compound; space group; method; average Bader volume of C [Å³]; average Bader volume of H [Å³]; average Bader volume of O [Å³]; average Bader volume of N [Å³]
C24H20N2O10; P1; r2SCAN+rVV10; 9.2; 4.8; 17.1; 12.9